{"formula": "beta-Si3N4", "sg": "P63/m", "case": "N on Si's site, charge -2, spin 1/2, about C1 symmetry, nucleus: N with 2 Si at 1.61 to 1.62 Å, 2.58 Å from the atom with the most spin", "xc": "DD-PBE0 on HSE06 geometries", "¹⁴N isotropic hyperfine coupling constant [MHz]": 6.29, "¹⁴N anisotropic hyperfine constant b (A∥ = a + 2b) [MHz]": 1.50, "quadrupolar coupling constant CQ for nitrogen-14 [MHz]": 1.00, "N↑ − N↓ in the atom's Voronoi cell [electrons]": 0.026}
{"formula": "transition state in the aqueous oxidation of the Ge-Sn bond of GeH2(OH)-SnH3 (a cluster model of GeSn) by H2O2", "case": "3 further explicit waters, etchant at 1 mol/L, one-step oxidation; at this point: Ge-O forms, Sn-O forms, Ge-Sn breaks, O-O breaks and 2 H transfers", "xc": "B3LYP-D4/C-PCM", "r(Ge–Sn_leaving) [angstrom]": 2.801, "imaginary frequency magnitude [cm-1]": 558, "forming Ge–O bond distance [angstrom]": 2.279, "angle between the incoming and leaving groups at the reaction center [deg]": 60}
{"formula": "amorphous In-Ga-Zn-O (In:Ga:Zn = 10:1:1)", "case": "In atom (bonded to 6 O at 2.15 to 2.26 Å), no defects, quench #1", "xc": "LAK on r2SCAN geometries", "remark": "such values missed their lab check, which had only other elements; a learned potential made the glass; the sign means little, as η is near 1", "¹¹⁵In nuclear quadrupole coupling constant (C_Q) [MHz]": 112}
{"formula": "pristine (100) surface of TiN", "case": "reaction BuCCH → C6H10* (in which its C bonds to the surface's N; BuCCH = 1-hexyne), 1.16 nm² surface unit cell", "xc": "r2SCAN+rVV10", "remark": "not checked against measurements", "reaction energy before product desorption, relative to the separated reactants [eV]": -1.01}
{"formula": "nitrogen incorporated in place of oxygen in an amorphous oxide of In, Ga and Zn in the atomic ratio 2:2:1", "case": "O site, first-shell In at 2.10, 2.11, 2.16 and 2.65 Å in the undefected cell", "xc": "HISS", "remark": "a learned potential made the glass; not checked against measurements, and a related check on crystals missed; a single hole may be bound too weakly; one site in one model", "donor ionization energy (+1/0) [eV]": 1.52, "trap depth Ec − Et (0/-1) [eV]": 1.59, "trap level Et − Ev (+1/0) [eV]": 1.82, "acceptor ionization energy (0/-1) [eV]": 1.76}
{"formula": "amorphous WO3 with an OH density of 4.1 nm⁻², as a model of native W oxide", "case": "reaction [C2H3O2]* + Ru(tmm)(CO)3 → [C2H3O2]Ru(tmm)(CO)2* + CO (Ru(tmm)(CO)3 = tricarbonyl(trimethylenemethane)ruthenium) at a full inhibitor layer of acetic acid (bound by AcOH + OH* → C2H3O2* + H2O; 3.4 per nm²), less one molecule per cell,, 1.46 nm² surface unit cell", "xc": "rev-vdW-DF2//r2SCAN+rVV10", "remark": "not checked against measurements; an unconfirmed saddle; one patch of a glass that a learned potential made", "ETS relative to the separated reactants [eV]": 1.37, "reaction barrier from the adsorbed state [eV]": 2.02}
{"formula": "gas-phase reaction SiCl4 + NH3 → SiCl3(NH2) + HCl", "xc": "transition-state theory on CCSD(T)//PBE0-D3(BJ)", "remark": "not checked against measurements; the barrier from the reactants' complex may be much higher", "log10 of the rate per molecule in s⁻¹ at a co-reactant partial pressure of 100 Pa and 200 °C": -6.0, "log10 of the rate per molecule in s⁻¹ at a co-reactant partial pressure of 100 Pa and 300 °C": -4.5, "log10 of the rate per molecule in s⁻¹ at a co-reactant partial pressure of 100 Pa and 400 °C": -3.4}
{"formula": "a-Ta2O5 (4.7 OH/nm²)", "case": "reaction O-H* + Ru(EtCp)2 → O-Ru(EtCp)* + EtCpH (Ru(EtCp)2 = bis(ethylcyclopentadienyl)ruthenium) at a full inhibitor layer of acetylacetone (enol) (bound by Hacac + OH* → C5H7O2* + H2O; 3.1 per nm²), less one molecule per cell,, 1.27 nm² surface unit cell", "xc": "rev-vdW-DF2//r2SCAN+rVV10", "remark": "not checked against measurements; one patch of a glass that a learned potential made; the slab has a lower form", "reaction energy before product desorption, relative to the separated reactants [eV]": 0.32, "ΔEr for non-interacting reactants going to non-interacting products [eV]": 1.63}
{"formula": "vacuum-separated HfO2 (100) slab containing 6 cation layers and constructed from the monoclinic structure (space group P21/c)", "case": "2 NH3 adsorbed on each surface per 27 Å² cell", "xc": "r2SCAN+rVV10", "remark": "not checked against measurements", "mean cation Bader charge QB in cation layer 1 from the surface, averaged over the upper and lower faces [e]": 2.60, "mean cation Bader charge QB in cation layer 2 from the surface, averaged over the upper and lower faces [e]": 2.65, "mean cation Bader charge QB in cation layer 3 from the surface, averaged over the upper and lower faces [e]": 2.65}
{"formula": "Ir_1 on monolayer WSe2", "case": "no reaction with the surface", "xc": "rev-vdW-DF2", "remark": "the same calculation in r2SCAN+rVV10 missed its lab check", "adatom binding energy Eb, free-atom reference (positive = bound) [eV]": 2.84}
{"formula": "isolated neutral Na–Si diatomic system", "case": "for the lowest-energy unrestricted determinant found", "xc": "scalar-relativistic r2SCAN", "twice the total spin projection (2S_z) at 2.4 Å": 3}
{"formula": "gas-phase dissociative ionization e⁻ + MnCp(OH) → MnCp⁺ + OH + 2 e⁻", "xc": "r2SCAN-D4//ωB97X-D3(BJ)", "remark": "not checked against measurements", "thermodynamic threshold (T = 0 K) [eV]": 10.89}
{"formula": "amorphous In-Ga-Zn-O (In:Ga:Zn = 1:3:2)", "case": "O atom (bonded to 3 In and 1 Ga; 3.72 Å from the defect) at an O vacancy holding two H (charge +2; as one H on metal and a hydroxyl; the missing O was bonded to 2 Ga and 1 Zn; nearest metals Ga at 1.7 Å, Zn at 1.9 Å, Ga at 2.5 Å, Ga at 3.1 Å and In at 3.5 Å)", "xc": "LAK on r2SCAN geometries", "remark": "such values missed their lab check; a learned potential made the glass; the sign means little, as η is near 1", "¹⁷O quadrupole coupling constant (C_Q) [MHz]": 2.54}
{"formula": "a-SiO2/a-InGaZnO4 stack", "case": "Zn atom (bonded to 4 O at 1.92 to 2.00 Å; 2.4 Å from the defect's centre; 0.4 Å into the amorphous InGaZnO4 from the interface) at an O vacancy with added 2 H (charge +2; 1.0 Å into the amorphous SiO2 from the interface) in a stack", "xc": "PBEsol ΔSCF on HSE06 geometries", "remark": "atoms' shifts narrowly missed their lab check; one small model of the interface; includes a wider rearrangement of the stack", "Zn 2p binding energy shift relative to the average inside the defect-free amorphous InGaZnO4 [eV]": 0.56, "initial-state Zn 2p CLS vs. the mean line of the defect-free a-InGaZnO4 interior [eV]": 0.39, "Zn 2p CLS, screening part (ref. mean line inside defect-free a-InGaZnO4) [eV]": 0.17}
{"formula": "Si(100)-(2×1), with one H on each dimer atom", "case": "reaction Si-H* + HfBr4 → Si-HfBr3* + HBr (ligand exchange on a hydrogen-ended surface), 1.18 nm² cell", "xc": "HSE06-D3(BJ)//r2SCAN+rVV10", "remark": "not checked against measurements", "reactant adsorption energy (negative if bound) [eV]": -0.77, "energy change on going from the separated reactants to the separated products [eV]": 1.05, "reaction energy from separated reactants to adsorbed products, before desorption [eV]": 0.61, "energy required to desorb the gaseous product [eV]": 0.44}
{"formula": "otherwise H-terminated Ge(001)-2×1 with −3.0% in-plane strain", "case": "reaction Cl* + H* → HCl(g) (recombinative desorption) with one atom from each of two neighbouring top atoms that aren't dimerised (GeH-Cl and GeH-H), surface cell area 2.41 nm²", "xc": "HSE06-D3(BJ)//r2SCAN+rVV10", "remark": "not checked against measurements", "reaction energy to the separated products [eV]": 0.53, "E_rxn, adsorbed final state, no desorption [eV]": 0.34, "energy required to desorb the gaseous product [eV]": 0.19}